Calculated properties

| Crystal | Theory | Remark | Result |
|---|---|---|---|
| LaRu2 (111) grown on PbTe (111) | r²SCAN+rVV10 | this method failed a lab check: work of separation | work of separation 2.22 J/m² |
| crystalline IrMo on amorphous HfSiO4 with 7 O/nm² between them | r²SCAN with HSE06 band edges | a learned potential made the glass; doubtful | hole barrier 3.265 eV |
| Cu (111) grown on Zr (0001) | r²SCAN+rVV10 | - | work of separation 3.77 J/m²; shortest distance across 2.58 Å; contact potential 0.69 eV |
| Pnma SnSe(100) on P63/mmc Sc2O2S(0001) | r²SCAN+rVV10 | - | work of separation 0.42 J/m²; shortest distance across 2.92 Å; interface dipole -0.13 eV |
| WRh3/Ge (110) interface | r2SCAN | - | interface energy -0.20 J/m² |
| Fm-3m Co2MnAl(110) on F-43m BP(110) | r²SCAN+rVV10 with HSE06 band edges | this method failed a lab check: a barrier's change between two metals on one substrate | electron barrier 1.28 eV; hole barrier 0.67 eV |
| amorphous Pr0.6Mg0.4O1.3 on GaN | r²SCAN with hybrid band edges | a learned potential made the glass; this method failed a lab check: barrier for electrons; 4f levels left out | electron barrier 1.223 eV |
| crystalline Al3Ti/a-ZrO2 interface, interfacial oxygen 4.5 nm⁻² | r2SCAN | a learned potential made the glass; this method failed its lab check | effective work function 3.563 eV |
| Ir2Si/Si (001) interface, with N segregation | r²SCAN with HSE06 band edges | this method failed its lab check | electron barrier 0.79 eV; hole barrier 0.33 eV |
| InGa3N4 (010) [wurtzite (11-20)] grown on OsP2 (001) | r²SCAN+rVV10 | - | work of separation 2.48 J/m²; shortest distance across 1.75 Å; interface dipole -0.83 eV |
| Al0.9375Ga0.0625N/Al0.375Ga0.625N, (0001) orientation, at the in-plane lattice constant of GaN | HSE06 with spin–orbit coupling | this method failed a lab check: barrier for holes | hole barrier from the first layer into the second -0.241 eV |
| amorphous Hf0.9Al0.1O1.19N0.51 on Ga2AsP | dielectric-dependent PBE0 | a learned potential made the glass; this method failed its lab check | computed insulator gap 4.380 eV |